Calculated properties

crystal, case, method, remark, principal ¹¹B hyperfine coupling constant of smallest magnitude [MHz], intermediate-magnitude principal value of A(¹¹B) [MHz], principal ¹¹B hyperfine coupling constant with the largest absolute value [MHz], part of the ¹¹B hyperfine constant a_iso due to core-electron spin polarization [MHz]
c-boron nitride, "Ni-on-B substitution, charge 0, spin 3/2, about Td symmetry, nucleus: B with 4 N at 1.53 to 1.58 Å, 2.6 Å from the atom with the most spin, mean of 12 alike", DFT-HSE06, in a test radical the isotropic part was over 25% off the all-electron value, 1.05, -1.97, -2.56, 0.19